At the DFT-r2SCAN level, tetragonal Se1 Sr2 Te1 (P4/mmm) shows a formation energy of -2.17 eV per atom. At the DFT-HSE06 level, tetragonal Na1 O1 Sb1 Sr2 (P4/mmm) shows a formation energy of -1.67 eV per atom. According to DFT-PBEsol, triclinic N4 Nb4 O1 S3 (P1) has a formation energy of -1.09 eV per atom. According to DFT-r2SCAN, orthorhombic Al1 Mg1 Y1 (Imma) has a formation energy of -0.33 eV per atom. According to rMS-RPBEl, cubic Ag1 Ni4 Sn1 (F4̄3m) has a formation energy of 0.04 eV per atom. According to DFT-HSE06, orthorhombic Ni2 Sc2 Sn1 (Cmmm) has a formation energy of -0.64 eV per atom. According to DFT-PBEsol, PbHg4Te5 (Imm2) has a formation energy of -0.12 eV per atom. According to DFT-PBEsol, hexagonal C2 In1 Si1 V4 (P6̄m2) has a formation energy of -0.53 eV per atom.